Simulation summary

formula; system; theory; remark; transition level above valence band of Al0.25Ga0.75N (+2/+1) [eV]
N vacancy close to the Al0.25Ga0.75N(0001)/Al2O3 interface; 1.5 Å into the Al0.25Ga0.75N from its (0001) gallium-face interface with Al2O3 (interface 1); DFT (r2SCAN); "one site in one model; a metastable level in HSE06; the defect moves or rebonds away from this site; includes a wider rearrangement of the stack; an unsure charge correction; the same calculation in HSE06 missed its lab check"; 1.12